Calculated properties

* LiUO3 in R3c: r²SCAN+U volume 12.8 Å³/atom
* AgNiF3 in Cmcm: r2SCAN volume 12.0 Å³/atom
* HfTaAlC in P-6m2, face: (0 0 1): r2SCAN surface energy of the lowest termination of (001) 1.82 J/m², work function of the lowest termination of (001) 4.04 eV
* Ti3GeC2 in P63/mmc: r²SCAN+rVV10 formation energy -0.98 eV/atom
* sodalite-type Ca4Al6O13, (211) slab: r2SCAN (remark: may be polar) surface energy 1.79 J/m2
* Y2(CN2)3 in C2/m, interstitial Mn (Mn_i): r2SCAN (remark: may include the filling of a band) binding energy of one added Mn atom -2.94 eV
* TcFe4 in Fmmm, (113) slab: r2SCAN work function 4.61 eV
* MnRhGe in Pnma, (112) surface: r2SCAN surface energy 1.46 J/m2
* double perovskite Sr2AlNbO6: r²SCAN+rVV10 volume 11.7 Å³/atom
* Ag2HgSiTe4 in I-42m, (102) surface: r2SCAN adsorption energy of whole CH4 in r2SCAN -0.09 eV
* Fe2Co5Be in Pbam, (031) slab: r2SCAN surface energy 2.47 J/m2
* Heusler Co2ZrSn in Fm-3m, (110) slab: r2SCAN work function 4.12 eV
* HgGa4As4Se in R3m: r²SCAN+rVV10 shear modulus 38 GPa, Young's modulus 97 GPa
* Sr16Al24O48Se3I in F-43m: r2SCAN magnetic moment 0.00 μB/atom
* Mg4MnTe4Se in I-4, neutral Mn vacancy (V_Mn): r²SCAN+rVV10 change of the net moment by a vacancy 3 μB
* CdZn2O3 in Cmc21, (010) slab: r2SCAN surface energy 1.02 J/m2
* MgNi6Si4 in P-6m2: r2SCAN formation energy -0.48 eV/atom
* CaTi2O5 in Pmmn: HSE06 with spin-orbit coupling where it matters, at 300 K density-of-states mass of the electrons in HSE06 1.93 mₑ
* ordered Mg0.5Zn0.5Te0.5Se0.5 in R3m, (11-20) slab: r²SCAN+rVV10 surface energy 0.53 J/m2
* cubic CaAuBi: r²SCAN+rVV10 bulk modulus 61 GPa
* Li5Ni2CuN3 in Amm2: r2SCAN density 3.42 g/cm³, energy above competing phases 11 meV/atom, cohesive energy 3.60 eV/atom, states at Fermi level 0.28 per eV per atom
* tetragonal YPO4: HSE06 formation energy -3.19 eV/atom
* CaAg2Ga in Pnma: r2SCAN density 6.52 g/cm³, energy above competing phases 20 meV/atom, cohesive energy 2.99 eV/atom, states at Fermi level 0.31 per eV per atom
* InS in Pnnm, Co at the In position (Co_In): the study of a defect (r²SCAN, against HSE06's band edges) defect's formation energy in mid-gap, under the growth that favours it 1.30 eV